Calculations on PbSn5Te6 in C2/m, monoclinic with r²SCAN+rVV10 (remark: doubtful: the gap is so narrow that the bands may be inverted) yield a CBM effective mass of 0.11 m_0.
With PBEsol, we obtain for BaPdAuGa in R3m, rhombohedral a lowest zone-center optical phonon frequency (negative if imaginary) of 59.35 cm^-1.
With vdW-DF3-opt2, we obtain for C12H16NiO2S8 in P-1, triclinic (remark: doubtful) a mh* (harmonic average over directions) of 1.728 m_0.
With HSE06, we obtain for MnSi in Pm-3m, cubic an electronic DOS in a window of about ±0.2 eV centered on the Fermi energy of 0.669 states/eV per atom and an average electron speed at the Fermi level of 6.009 10⁵ m/s.
Calculations on AgSbH6 in P4/mmm, tetragonal (P4/mmm ordered phase, 33% dissimilar pairs) with LDA yield an electronic DOS in a window of about ±0.4 eV centered on the Fermi energy of 0.148 states/eV per atom.
With r²SCAN+D3(BJ), we obtain for SnW3S3Se5 in P3m1, trigonal a crystallographic density Dx of 7.786 g/cm³, a mean distance to the closest neighbouring atom of 2.523 angstrom, a unit-cell parameter a of 3.353 angstrom, a cell length c of 25.44 angstrom and a mean distance d_avg of the 6 nearest atoms from the Sn site of 2.532 angstrom.
Calculations on C12H4F4I2O2 in P-1 with optPBE-vdW (remark: doubtful: the cell isn't fully relaxed) yield a formation energy of -0.43 eV per atom.
With r2SCAN, we obtain for Y3SiN in Pm-3m, cubic a G_VRH of 68.32 GPa, an aggregate Young's modulus Y (VRH) of 167.2 GPa, an elastic tensor component C11 of 213.1 GPa, an elastic tensor component C12 of 44.93 GPa, an elastic tensor component C44 of 59.44 GPa and a Hill-averaged Poisson ratio of 0.224.
Calculations on K2CdSnCl6 in R3, rhombohedral with r2SCAN yield a B0 of 28 GPa.
Calculations on MnFe2PdNi2 in Pmmm, orthorhombic (external pressure of 4.5 GPa) with PBEsol yield a volume of 11.4 A^3/atom.
Calculations on Mn2PdNiSb2 in R3m (+2% biaxial strain in the (0001) plane) with r2SCAN yield an electronic DOS in a window of about ±0.2 eV centered on the Fermi energy of 0.307 states/eV per atom, a spin polarization ratio near the Fermi energy of 42.24 % and a maximum spin magnetic moment on a single atom of 4.066 Bohr magnetons.
With AM05, we obtain for Mg2CuAs2O8 in P-1, triclinic (remark: doubtful) a CBM effective mass of 4.56 m_0.
With MS1, we obtain for Ce2GeCl2 in P-3m1, trigonal (external pressure of 8 GPa) a magnetization M of 0.39 Bohr magnetons per atom.
Calculations on Sr4CaO5 in I4/m, tetragonal with PBEsol yield a formation energy of -2.86 eV per atom.
With HSE06, we obtain for VIrGe in P-42m a formation energy of -0.47 eV per atom.
Calculations on Li2Ba7Sn2P12O40 in P-1, triclinic with MS-PBEl (remark: doubtful: it includes the strain energy of another functional's geometry) yield a formation energy of -2.52 eV per atom.
Calculations on anti-Ruddlesden–Popper Ca4As2O with r2SCAN yield an elastic-constant Debye temperature TD of 425.4 K.
Calculations on Ru3Ir2Co5 in P3m1, trigonal with r2SCAN yield an electronic DOS in a window of about ±0.2 eV centered on the Fermi energy of 0.867 states/eV per atom, a spin polarization ratio near the Fermi energy of -30.20 % and a maximum spin magnetic moment on a single atom of 2.073 Bohr magnetons.
With HSE06, we obtain for Ir3PtAl4 in R-3m, rhombohedral (remark: doubtful: it includes the strain energy of another functional's geometry) a formation energy of -1.09 eV per atom.
Calculations on Pt5Ni in P4/mmm (spins alternating (100) planes) with PBEsol yield a volume of 14.2 A^3/atom.
Calculations on Cd2BiSbO6 in R-3 (on the lattice of Zn2BiSbO6) with G0W0+BSE yield a reflectance (589 nm) of 15.74 % and a RI at 589 nm of 2.315.
With PBEsol, we obtain for Co4CuRuAl2 in Cmmm, orthorhombic a crystallographic density Dx of 8.247 g/cm³, a mean distance to the closest neighbouring atom of 2.509 angstrom, a unit-cell parameter a of 5.159 angstrom, a cell length b of 6.918 angstrom, a cell length c of 5.126 angstrom and a mean distance d_avg of the 12 nearest atoms from the Ru site of 2.531 angstrom.
Calculations on Cr2In2C in P63/mmc with PET-OMat-S (machine-learned potential) yield a B0 of 96 GPa.
With SCAN, we obtain for Zr2AgGa3 in R-3m, rhombohedral an electronic DOS in a window of about ±0.2 eV centered on the Fermi energy of 0.515 states/eV per atom.
With rev-vdW-DF2, we obtain for TaIr3 in I4/mmm, tetragonal (remark: doubtful: it includes the strain energy of another functional's geometry) a total energy with respect to the Pm-3m structure of 71.50 meV atom⁻¹.
Calculations on Pt3Ag2Cu2 in I4mm, tetragonal with SevenNet-0 (machine-learned potential) yield a volume of 14.9 A^3/atom.
Calculations on MoAu3 in I4/mmm with MS-B86bl yield a magnetization M of 0.31 Bohr magnetons per atom.
Calculations on C6H4ClNO2 in P1, triclinic (external pressure of 2 GPa) with HSE06+D3(BJ) yield a computed energy band gap of 4.09 eV.
Calculations on MnFe4Co3 in Pmm2, orthorhombic with HSE06 (remark: doubtful: it relaxed to a cell whose proportions differ from the given one's by over 8%) yield an electronic DOS in a window of about ±0.2 eV centered on the Fermi energy of 0.184 states/eV per atom, a spin polarization ratio near the Fermi energy of 25.25 % and a maximum spin magnetic moment on a single atom of 3.763 Bohr magnetons.
With r2SCAN, we obtain for RuNi5Cu2 in P-6m2, hexagonal an electronic DOS in a window of about ±0.2 eV centered on the Fermi energy of 1.183 states/eV per atom, a spin polarization ratio near the Fermi energy of -62.97 % and a maximum spin magnetic moment on a single atom of 0.781 Bohr magnetons.
With LDA, we obtain for Ir8Ni in I4/mmm, tetragonal (uniaxial strain ε = -1.5% along [100]) an electronic DOS in a window of about ±0.2 eV centered on the Fermi energy of 1.073 states/eV per atom.
Calculations on Sn5S7 in P-3m1, trigonal (+0.8% (0001) biaxial strain) with r²SCAN+rVV10 (remark: doubtful) yield an E_strained − E_unstrained of 1.066 meV atom⁻¹.